Q: What does LDA give for BaGd in Pm-3m (-1% biaxial strain in the (001) plane)?
A: The mean atomic volume is 39 Å3/atom.

Task: estimate the PBEsol result for orthorhombic TiW₆ in Fmmm ((001) biaxial strain, ε = +2.4%).
Answer: d_max from W to its first coordination shell 2.801 Å and strain perpendicular to the (001) plane -2.026 %

Q: What does PBE+U give for orthorhombic LiGd₂Ge₂Si in Pnnm?
A: The formation energy from the elements is -0.7 eV atom⁻¹.

Task: estimate the PET-MAD-S 1.6+D3(BJ) (machine-learned potential) result for monoclinic HfZrI₈ in P2.
Answer: compression modulus 12 GPa

Q: What does MACE-MPA-0+D3(BJ) (machine-learned potential) give for ScInGa2O6 in P-3m1 (-1% biaxial strain in the (10-10) plane)?
A: The mean atomic volume is 11 Å3/atom.

Task: estimate the PBE result for cubic Ni₃Pd in Pm-3m (using the PdPt₃ cell parameters).
Answer: density of states within about 0.2 eV of the Fermi energy 2.192 states/eV per atom, DOS spin polarization near E_F -85.87 % and maximum local spin moment 0.894 μ_B

Task: estimate the SevenNet-l3i5 (machine-learned potential) result for monoclinic GeSi₃O₈ in C2 ((001) biaxial strain, ε = +1%).
Answer: mean atomic volume 16 Å3/atom

Q: What does r2SCAN give for monoclinic Li₂AsPS₆ in Cm ((100) biaxial strain, ε = +3%)?
A: The d_max from As to its first coordination shell is 2.264 Å and the strain perpendicular to the (100) plane is -1.000 %.